Simulation summary

| Crystal | Symmetry | Theory | Result |
|---|---|---|---|
| TaCo₃Al₂ | Pmma, No. 51 | MACE-MPA-0 (machine-learned potential) | cell volume per atom 13 Å³ per atom |
| W₂V₂S₅Te₃ | Cm, No. 8 | r²SCAN+D3(BJ) | formation energy from the elements -0.7 eV/atom |